Computed values

Ga₂Te₃ (space group Imm2), calculated at 300 K; r²SCAN+rVV10; cubic forces at classical thermal displacements percent of harmonic 19; four phonon percent of heat carrying phonons scattering 14; tunnelling percent of conductivity 1
orthorhombic Co₂Si, calculated at 300 K; r2SCAN; cubic forces at classical thermal displacements percent of harmonic 16; four phonon percent of heat carrying phonons scattering 5; tunnelling percent of conductivity 4
Sm₄Si₂O₇S₃ (space group I4₁/amd), calculated at 600 K; r2SCAN; cubic forces at classical thermal displacements percent of harmonic 20; four phonon percent of heat carrying phonons scattering 29; tunnelling percent of conductivity 59
ZnBaP₂O₇ (space group P1̄), calculated at 600 K; r2SCAN; cubic forces at classical thermal displacements percent of harmonic 19; four phonon percent of heat carrying phonons scattering 27; tunnelling percent of conductivity 40